First-principles data

Within r2SCAN+rVV10+SOC, C16H11IO in P1 is found to have a hole eff. mass (directional harmonic avg.) of 2.231 m_0.
CaZrO3 in R-3c was studied in v2-sregTM, where its hole eff. mass (directional harmonic avg.) equals 0.772 m_0.